According to HSE06 hybrid DFT, Li replacing Al in ordered Sc0.125Al0.875N (space group Cm, No. 8) (alloy with ordered site occupancy, 2a crystallographic site with 4 adjacent nitrogen atoms, 1.91 Å away on average) (remark: this charge state isn't settled) has a distance from the Li atom to its nearest neighbour, N (charge +3) of 1.87 Å, a displacement of the Li atom from the lattice site (charge +3) of 0.80 Å, a distance from the Li atom to its nearest neighbour, N (charge +2) of 1.90 Å, a displacement of the Li atom from the lattice site (charge +2) of 0.69 Å, a distance from the Li atom to its nearest neighbour, N (charge +1) of 1.93 Å and a displacement of the Li atom from the lattice site (charge +1) of 0.48 Å.